Calculated properties

At the r2SCAN+rVV10 level, a neutral Se atom on Ge's site in H-terminated Ge(001)-(2×1) (surface cell area 1.28 nm²) (remark: includes a rearrangement of the surface) shows an average bond length between Se in the outermost atomic layer and its host neighbors of 2.56 Å and a mean Se–host bond distance at a third-layer site beneath a dimer row of 2.49 Å.